Simulation summary

Compound; Symmetry; Functional; Net moment [μB per atom]
RbAsSeS; Cm, monoclinic; rev-vdW-DF2; 0.00